[PBE+D3(BJ)] Ta2PdS4Se2 (space group C2/m, No. 12), atomically thin sheet, number of layers: 1: work function Φ = 5.51 eV
[r2SCAN] CrAs, (010) surface slab, thickness ~7 Å, P replacing the outermost As atoms: work function Φ = 4.79 eV
[PBE] TaAs(100) surface (space group I41md, No. 109), 8.7-Å-thick slab: work function Φ = 4.76 eV
[PBEsol+D3(BJ)] C2As2Te (space group P-3m1, No. 164), atomically thin sheet, 2-layer: work function Φ = 4.73 eV
[PBE] NiPtGe(100) surface (space group Pmmn, No. 59), 9.8-Å-thick slab: work function Φ = 4.74 eV
[r2SCAN+rVV10] MoTaSe4 (space group C2/m, No. 12), atomically thin sheet, 2-layer: work function Φ = 5.65 eV
[LDA] NbAs2(100) surface (space group C2/m, No. 12), 16.2-Å-thick slab: work function Φ = 4.88 eV
[LDA] AgAuPt2(010) surface (space group C2/m, No. 12), 7.0-Å-thick slab: work function Φ = 5.06 eV
[r2SCAN] Sn2AgPd2(11-20) surface (space group P3m1, No. 156), 8.9-Å-thick slab: work function Φ = 4.58 eV
[PBEsol] Ga2Sc2Mg(100) surface (space group P4/mbm, No. 127), 10.9-Å-thick slab: work function Φ = 3.62 eV
[TPSS] MoWS3Te, Ta_W center in a sheet, dopant: Ta, 25% (remark: doubtful): work function Φ = 5.77 eV
[revPBE] PdPtFe2(110) surface (space group Pmmm, No. 47), 6.5-Å-thick slab: work function Φ = 4.72 eV
[WC] B19 IrW(100) surface, 4.4-Å-thick slab: work function Φ = 5.03 eV
[r2SCAN+SOC] ordered Hf0.5Zr0.5, (11-20) surface slab, thickness: approx. 10 Å: work function Φ = 3.13 eV
[PBE] NiSi(001) surface (space group Pmmn, No. 59), 14.0-Å-thick slab: work function Φ = 4.62 eV; vs experiment: NiSi (Pnma): work function 4.84 eV (approximate value)
[r2SCAN+D4] ThB6(311) surface (space group Pm-3m, No. 221), 6.2-Å-thick slab: work function Φ = 4.30 eV; vs experiment: ThB6 (Pm-3m): work function 2.92 eV (thermionic emission)
[PBE] ordered Zr0.2Ti0.8N(001) surface (space group I4/m, No. 87), 8.6-Å-thick slab: work function Φ = 2.60 eV
[LDA] TiSi (space group Cmmm), (100) surface, 9.1 Å film: work function Φ = 4.11 eV
[PBE+rVV10L] SiC3(11-20) surface (space group R3m, No. 160), 7.1-Å-thick slab: work function Φ = 5.06 eV
[PBE+D3(BJ)] ZrHfSe2Te2 (space group Cm, No. 8), atomically thin sheet, number of layers: 1: work function Φ = 4.81 eV
[PBEsol] monteponite (CdO), (001) facet, 11.8-Å-thick slab (remark: doubtful): work function Φ = 4.97 eV
[PBEsol] Ni4LuP2(001) surface (space group P42/mnm, No. 136), 7.1-Å-thick slab: work function Φ = 4.50 eV
[LDA] CuFeI4 (space group P2/m), sheet, 2 layers: work function Φ = 5.56 eV
[PBE] BiIn, (100) surface slab, thickness ~10 Å, P replacing the outermost Bi atoms: work function Φ = 4.33 eV
[PBE] InSb, (010) surface slab, thickness: approx. 9 Å: work function Φ = 4.25 eV
[PBE] AgPd2Ti(100) surface (space group Pmmn, No. 59), 9.2-Å-thick slab: work function Φ = 4.60 eV
[PBE] Al3Ti, (100) surface slab, thickness ~10 Å, Ag replacing the outermost Al atoms: work function Φ = 4.09 eV
[PBEsol] fcc Au(001) surface, 8.3-Å-thick slab: work function Φ = 5.18 eV; vs experiment: work function 5.47 eV (fcc, single crystal, (001) face)
[PBEsol] AlFeMo(100) surface (space group I4mm, No. 107), 7.1-Å-thick slab (remark: doubtful): work function Φ = 3.99 eV
[PBEsol] AlB2, (11-20) surface slab, thickness ~8 Å, Mg replacing the outermost Al atoms: work function Φ = 4.30 eV
[r2SCAN+rVV10] RuMoN2(11-20) surface (space group P63/mmc, No. 194), 5.7-Å-thick slab: work function Φ = 4.42 eV
[PW91] Nb, (001) surface slab, thickness ~10 Å, Ta replacing the outermost Nb atoms: work function Φ = 3.25 eV